With PBEsol ΔSCF on r2SCAN+rVV10 geometries, we obtain for a C atom (in C12H29N3Ta; bonded to N and 3 C) of the adsorbed product of the step O-H* + Ta(NtBu)(NEt2)3 → O-Ta(NtBu)(NEt2)2* + HNEt2 on hydroxylated monoclinic ZrO2(001), with 7.5 bridging OH per nm² (coverage 0.93 per nm²) (remark: its lab check passed, but had no case like this; the product may have lower forms) a C 1s core-level binding energy (CLBE, from the surface's pre-adsorption vacuum level, aligned to one measured peak) of 290.61 eV.
Calculations on a Ga atom (neighbours O at 1.87, 1.89, 1.91 and 2.17 Å; H at 1.69 Å; nearest metal Zn at 2.93 Å; 1.69 Å from the defect) at an O vacancy with one H 2.4 Å away (charge -1; as H on metal; the missing O was bonded to 1 In, 1 Ga and 2 Zn; the metals nearest to the vacant site are Zn at 1.5 Å, Zn at 1.6 Å, In at 2.0 Å, Ga at 3.0 Å and Ga at 3.6 Å) in amorphous In-Ga-Zn oxide (In:Ga:Zn = 1:1:2) with r²SCAN (remark: such values missed their lab check; a learned potential made the glass; it may ionize in a larger cell; metals trap two of the electrons, and in HSE06 such forms are almost never as stable as charge +1; includes a lasting rearrangement of the glass) yield a nuclear quadrupole coupling constant C_Q of ⁷¹Ga of 15.4 MHz and a quadrupolar asymmetry of 0.57.
With harmonic transition-state theory on RPBE//rev-vdW-DF2, we obtain for the reaction MoH2(cyclo[CCHCHCHCH])(Cp)* → MoH2(Cp)* + cyclo[CCHCHCHCH]* on Mo/N-terminated β-Mo2N(001) (remark: an adsorbate's ring lies on the surface, and has nearly left its metal) a log10 k_f(200 °C) in s⁻¹ of 12.4, a log10 k_f(300 °C) in s⁻¹ of 12.7 and a log10 k_f(400 °C) in s⁻¹ of 12.8.
With r²SCAN, we obtain for an O atom (bonded to 2 In, 1 Ga and 1 Zn; 3.06 Å from the defect) at an O vacancy holding one H (charge -1; as H on metal; the missing O was bonded to 2 In and 2 Zn; nearest metals Zn at 1.7 Å, In at 2.2 Å, Zn at 2.3 Å, In at 2.6 Å and Zn at 3.7 Å) in a-In–Ga–Zn–O with cation ratio In:Ga:Zn = 3:1:1 (remark: such values missed their lab check; a learned potential made the glass; it may ionize in a larger cell; metals trap two of the electrons, and in HSE06 such forms are almost never as stable as charge +1) a C_Q (e²qQ/h) of ¹⁷O of -1.06 MHz and a quadrupolar asymmetry of 0.08.
Calculations on the transition state of the gas-phase silylation Ta(CH3O)5 + Si2H6 → Ta(CH3O)4(SiH3) + SiH3OCH3 (singlet path) with ωB97X-D3(BJ) yield a Ta···O separation in the bond undergoing cleavage of 2.14 Å, a Ta–O Mayer BO (bond being broken) of 0.47, an interatomic distance of the Si–Si bond undergoing cleavage of 2.51 Å, a Mayer bond order (MBO) of the Si–Si bond being broken of 0.74, a length of the forming Ta–Si bond of 2.87 Å and a Mayer's bond order for the nascent tantalum-silicon bond of 0.33.
Calculations on monoclinic P21/c HfO2 with uncompensated V_O on 3.12% of the O sites (clamped to the polar phase's (111) plane at 0% biaxial strain, in its own lowest orientation, Hf32O62 cell) with PBEsol (remark: not checked against measurements; the monoclinic phase is strongly distorted) yield a relative energy (polar Pca2_1 film = 0) of 41.5 meV per formula unit.
With r2SCAN+rVV10, we obtain for the etch step *HfF + HF(g) → *HfF-F + H (on 1 O), where F is shared with Hf (HF splitting its H-F bond; once the site has reacted with 1 HF) on m-HfO2(-111), clean surface (1.31 nm² cell) (remark: not checked against measurements; a higher saddle may lie on the way; the saddle covers only a later part of the step) an activation barrier relative to the initial state of 0.08 eV and a transition-state energy relative to the separated reactants of -1.48 eV.
Calculations on an O atom (neighbours Ga at 1.82 Å (which has 4 O), In at 2.21 Å (7 O), In at 2.22 Å (5 O); 2.97 Å from the defect) at an O vacancy (charge 0; the missing O was bonded to 1 In and 2 Ga; nearest metals In at 1.7 Å, Ga at 1.8 Å, Ga at 2.8 Å, Ga at 3.1 Å and In at 3.3 Å) in amorphous In-Ga-O with In:Ga = 1:2 (1 eV broadening, energy scale calibrated to ZnO's measured peak) with r2SCAN with half a core hole (remark: such values missed their lab check; a learned potential made the glass; includes a lasting rearrangement of the glass) yield an O K-edge XAS peak position (5th of 6 peaks) of 543.0 eV and an O K-edge XAS peak position (6th of 6 peaks) of 545.3 eV.
Calculations on a wurtzite Al0.67Sc0.33N(0001) film sandwiched between two W(110) electrodes under short-circuit boundary conditions (8 cation planes thick, ordered alloy with zigzag chains of the rarer cation, bcc W strained to fit the film, abrupt single-domain model, with 1/3 N removed for each outermost cation at its top interface, polarized toward the top interface) with PBEsol with a finer k-mesh on r2SCAN+rVV10 geometries (remark: not checked against measurements; includes any change in the interface's reconstruction) yield an energy change from the stoichiometric interface (relative to N2 at 0 K, uncorrected) of 2.71 eV per N removed.
Calculations on the aqueous cleavage of the Si-Cl bond of Si(SiH3)3-Cl (a cluster model of silicon after a halogen's etch) by HO2⁻ (keeping its O-O bond) (3 further explicit waters, etchant at 1 mol/L, associative path) with ωB97M-V/C-PCM//B3LYP-D4 (remark: this method missed its lab check; rough, as its top isn't a saddle) yield a ΔG‡(25 °C, largest rise from reactants or any earlier minimum) of 20.5 kJ/mol and a per-bond log10 TST rate (rate in s⁻¹) for 1 M etchant at T = 25 °C of 9.2.
With r2SCAN on r2SCAN+rVV10 geometries, we obtain for one Ne atom in amorphous HfAl2O5 (at one cell's bottleneck, in a ring of 3 Al, 1 Hf and 4 O atoms, centred 2.01 Å from the nearest atom of the undisturbed glass, closest contact Ne to O 2.18 Å) (remark: not checked against measurements; a learned potential made the glass; bonds of the glass change) a permeation energy barrier ΔE_perm (top of the easiest pathway through the glass, with the free gas as zero) of 2.48 eV and a diffusion barrier (highest point on the lowest-barrier path through the glass, relative to the lowest-energy site) of 2.16 eV.
Calculations on F at an interstitial site complexed with Mn on the Ga site in α-gallium nitride (charge +2, spin 1/2, about Cs symmetry, nucleus: F with 2 Ga at 1.91 Å and 1 N at 2.04 Å, part of the defect, 3.1 Å from the atom with the most spin) with HSE06 (remark: may be spin-contaminated; in a test radical the isotropic part was over 25% off the all-electron value) yield a Fermi contact hyperfine constant for ¹⁹F of -293 MHz and a ¹⁹F dipolar hyperfine coupling T (A∥ = A_iso + 2T) of -106 MHz.
Calculations on vanadium on the Si site complexed with Cl on the C site in 4H-silicon carbide [P63mc] (4H polytype, charge +2, spin 1, on the quasi-cubic site of C and the quasi-cubic site of Si, about C3v symmetry, nucleus: Si with 4 C at 1.89 to 1.96 Å, 4.37 Å from the atom with the most spin) with r2SCAN on HSE06 geometries yield an integrated spin magnetization in the atom's Voronoi volume of -0.002 electrons.
With r2SCAN-D4//ωB97X-D3(BJ), we obtain for the gas-phase dissociation ScH(OiPr)2 → ScH(OiPr) + OiPr (remark: not checked against measurements) a bond dissociation energy at 0 K of 4.93 eV.
With ωB97M-V//r2SCAN+rVV10, we obtain for the reaction Hf* + 4 F* + 3 H2(g) → HfH3F(g) + 3 HF(g) at the added Hf atom (originally bonded to 6 F) on HfF4(100) carrying one additional HfF4 formula unit (1.52 nm² cell) (remark: r2SCAN+rVV10 missed its lab check on which materials etch) an energy of the overall reaction per atom removed of 8.70 eV.
With r2SCAN on r2SCAN+rVV10 geometries, we obtain for a (0001)-cut slab of B4 (wurtzite, P63mc) ZnO with 7 cationic layers and vacuum on both sides (2×2 cell, with 2 × (OH⁻ added on the positive face and H⁺ added on the negative face), doped with 1 Ga for Zn and 1 N for O per 36 Å² cell, dopants in the outermost cation layer at the polarization's positive face) (remark: the same calculation in r2SCAN+rVV10 missed its lab check) a segregation energy per Ga atom from the film center, negative if favored of -0.346 eV per Ga.
With rev-vdW-DF2, we obtain for a 4-atom antimony cluster supported on monolayer PtSe2 in the 1T phase (lowest form found, unreacted with the surface) (remark: the same calculation in r2SCAN+rVV10 missed its lab check; the intact adatom is only metastable) an E_b/n relative to isolated adatoms (positive = attractive) of 1.74 eV and an E_(N−1) + E_1 − E_N (adsorbed clusters and isolated adatom) of 2.71 eV.
Calculations on a surface Ti atom (bonded to 4 O, and to O of the adsorbate; 1.5 Å below the adsorbate-free surface's top heavy atom) beside the adsorbed product of the step OH* + AcOH → OAc* + H2O on TiO2(001) (anatase, hydroxylated, terminal OH at 4.7 nm⁻²) (coverage 0.78 per nm²) with PBEsol ΔSCF on r2SCAN+rVV10 geometries (remark: the real surface's full reconstruction is left out; the product may have lower forms; less sure for a transition metal in a compound) yield an E_B(Ti 2p3/2) − E_B(substrate Ti 2p3/2) of -0.15 eV.
Calculations on the reaction Ru(acac)2(CO)2(g) + 2 BH3(g) → Ru(s) + 2 BH2OC(CH3)(CHC(CH3)(O))(g) + 1/3 CHCCHCO(g) + 2/3 HCHO(g) + 1/2 O2(g) (acac: acetylacetonate) with RPBE//rev-vdW-DF2 (remark: this method missed its lab check, putting depositions too far uphill) yield a reaction energy (electronic) of -0.30 eV, a Gibbs reaction energy at 200 °C, all gases at 1 bar each of -0.56 eV, a Gibbs reaction energy at 300 °C, all gases at 1 bar each of -0.63 eV and a Gibbs reaction energy at 400 °C, all gases at 1 bar each of -0.71 eV.
Calculations on a Zr atom (bonded to 1 H at 1.94 Å and 6 O at 2.13 to 2.67 Å; bonded to the added H; 5.5 Å into the amorphous Hf0.5Zr0.5O2 from the interface) at interstitial H (charge -2; spin moment 1 μB; 4.5 Å into the amorphous Hf0.5Zr0.5O2 from the interface) in a stack of amorphous Hf0.5Zr0.5O2 on amorphous SiO2 with HSE06 ΔSCF (remark: atoms' shifts narrowly missed their lab check; one small model of the interface; the mean of any spin-split line; includes a wider rearrangement of the stack) yield a Zr 3d BE shift vs. the same atom without the defect of -1.94 eV.
With r2SCAN+rVV10, we obtain for the reaction Si-N + HBr → Si-Br + H-N of one molecule with one Si-N bond in amorphous SiOCN with 11% H (modelled as Si40O40N18C10H14) (at one 1.74 Å bond picked as typical, with the attacked Si bonded to 3 O and 1 N, and the leaving N to 1 H and 2 Si at angles of 107° and 139° to the bond, in the product) (remark: the glass is a bond-switching model; the attacked bond doesn't fully break) a Bader atomic charge Q of the attacked silicon centre of 3.12 e, a Bader charge on the leaving N atom of -1.66 e, an atoms-in-molecules (AIM) net charge of the molecule's bromine of -0.68 e and a partial charge (Bader) on the transferred H of 0.48 e.
With r²SCAN, we obtain for a Ga atom (neighbours O at 1.93, 1.95, 1.96, 1.99, 2.03 and 2.16 Å; nearest metal Ga at 2.90 Å) in amorphous In-Ga-O with In:Ga = 3:1 (defect-free, quenched sample 8) (remark: not checked against measurements; a learned potential made the glass) an initial-state contribution to the Ga 1s binding energy shift from the average over Ga atoms in the defect-free film of -0.15 eV.
Calculations on Si–N bond cleavage in Si(CH3)(NH2)2-NHSiH3 (SiCN cluster model) by HF with H3PO4 in aqueous solution (3 further explicit waters, etchant at 1 mol/L, its parts already together, an alternative to the lowest path found, associative path) with ωB97M-V/SMD//B3LYP-D4 (remark: this method missed its lab check; ωB97M-V's Si-N barriers are far below those from measured etch rates) yield a ΔG‡(25 °C, largest rise from reactants or any earlier minimum) of 49.6 kJ/mol.
Calculations on the oxidation of the Si–H bond in the silicon cluster model SiH(SiH3)2–H by aqueous H2O2 (6 further explicit waters, etchant at 1 mol/L, multistep oxidation) with ωB97M-V/C-PCM//B3LYP-D4 (remark: this method missed its lab check; the change with temperature is unreliable) yield a per-bond log10 TST rate (rate in s⁻¹) for 1 M etchant at T = 80 °C of -10.9.